Computed values

| compound | symmetry | case | method | remark | result |
|---|---|---|---|---|---|
| α-Al2O3 (0001) (hydroxylated, bridging OH: 15.3 nm⁻²) | - | surface O atom (bonded to 2 Al, and to Al of the adsorbate; accepting an H bond from O; 0.1 Å above the adsorbate-free surface's top heavy atom) beside the adsorbed product of the step O-H* + AlH3(NEtMe2) → O-AlH2(NEtMe2)* + H2, coverage 0.73 × 10¹⁴ cm⁻² | r2SCAN+rVV10 | the product may have lower forms | distance from O to its nearest bonded Al neighbour 1.80 angstrom; max. O-Al bond distance 1.93 angstrom; d(O–Al_ads) 1.79 angstrom; H···acceptor distance of the hydrogen bond accepted from O 2.25 angstrom |
| tin disulfide | P-3m1 | 1T polytype, shear on the (0001) plane along [1-100], all other stress components relaxed | r2SCAN+rVV10 | the indices depend on the axes' setting, which may be turned 180° about c from the usual one | strain normal to the shear plane at 1.4% shear strain 0.0 %; strain normal to the shear plane at 3.5% shear strain 0.2 %; strain normal to the shear plane at 5.2% shear strain 0.5 %; strain normal to the shear plane at 6.1% shear strain 0.7 %; strain normal to the shear plane at 7% shear strain 0.8 %; strain normal to the shear plane at 8% shear strain 1.0 % |